A sheet of LaTe3 [Cmcm] (2 layers) was studied in PBE+D3(BJ) (remark: doubtful), where its cleaving energy equals 0.57 J m-2. An In atom occupying a Cd lattice site (next to 4 Te) in Mg2Cd2STe3 [Pmm2, No. 25] (substituted fraction x = 1/8) was studied in DFT-r2SCAN, where its a equals 4.517 Å, its unit-cell parameter b equals 9.026 Å, its lattice parameter c equals 6.249 Å, its ⟨dNN⟩ (dopant site, 4-fold coordination) equals 2.915 Å and its atomic volume change ΔΩ/Ω0 equals 1.079 %. L11 NiCu was studied in DFT-PBEsol (remark: doubtful), where its DOS within ~0.4 eV of EF equals 0.916 states/eV per atom. Cu2InAlO4 [Pnnm, No. 58] was studied in DFT-PBE, where its a equals 5.476 Å, its unit-cell parameter b equals 11.49 Å and its lattice parameter c equals 3.099 Å. A (110) film of GaP (about 10 Å thick, with As for the outermost P) was studied in DFT-PBEsol, where its computed electronic band gap equals 0.72 eV. Within DFT-PBEsol, neutral interstitial As in zinc-blende InAs [F-43m, No. 216] (As-rich limit, 32-atom supercell) is found to have a ΔEf of 2.55 eV. Within DFT (LDA), a 2D sheet of InGaSeTe [P3m1, No. 156] (2L) is found to have an ionization potential of 5.16 eV. Within MACE-MPA-0 (machine-learned potential), Al4N2SbP [Pm, No. 6] is found to have a θD^el of 427.3 K. Within PW91, PbSi3Ge2Sn2 [Fmm2, No. 42] (remark: doubtful: it includes the strain energy of another functional's geometry) is found to have a formation energy from the elements of 0.20 eV atom⁻¹. Within PET-OMat-S (machine-learned potential), a neutral vacancy on the Ni sublattice (site 2 of 4) in FePtPd2Ni4 [Pmm2, No. 25] (-0.5% biaxial strain in the (010) plane ({100} in the parent tetragonal cell), 32-atom supercell, referenced to the pure elements) is found to have a ΔEf of 1.23 eV. Within mBJ, wurtzite InN is found to have a computed electronic band gap of 0.86 eV. In the lab, it shows a band gap of 0.69 eV (wurtzite, 298 K). In3AuSn [Cm, No. 8] was studied in DFT-PBEsol, where its a equals 22.10 Å, its unit-cell parameter b equals 3.498 Å, its lattice parameter c equals 3.138 Å, its mass per unit volume equals 9.129 g cm⁻³, its average nearest-neighbor distance equals 3.005 Å and its lattice parameter β (conventional cell) equals 98.09 deg. Within HSEsol, Zn2Ge2As3P [C2, No. 5] is found to have a computed electronic band gap of 0.99 eV. Within DFT (LDA), the (001) surface of baddeleyite-type NbNO [P21/c] (10.3 Å film) is found to have an electron affinity of 5.43 eV. Within PET-MAD-S 1.6+D3(BJ) (machine-learned potential), Pb substituting for Sc (site 1 of 2) in Sc3AlN4 [R-3m] (1 in 12) is found to have an energy of substitution of 7.40 eV. BiSb3Se2Te4 [Cm, No. 8] was studied in MACE-MPA-0+D3(BJ) (machine-learned potential) (remark: without LO-TO splitting), where its highest phonon wavenumber at q = 0 (without LO–TO splitting) equals 179 1/cm.